Simulation summary

[r²SCAN+rVV10] amorphous HfO2 with 6.7 F per nm², reaction Hf(NMe2)4* → Hf vacancy + Hf(NMe2)4(g) at a top Hf atom (originally bonded to 5 F and 1 O), 1.19 nm² cell (remark: not checked against measurements; a state may be metastable; one patch of a glass that a learned potential made; the surface is metastable, as it has a lower form): desorption energy of the etch product = 3.78 eV